Task: estimate the LDA result for rhombohedral Ta2W3Mo2 [R-3m].
Answer: energy of formation -0.1 eV per atom

Task: estimate the HSE06+D3(BJ) result for monoclinic SbN2S2 [C2/m].
Answer: density of states within about 0.4 eV of the Fermi level 0.293 states/eV per atom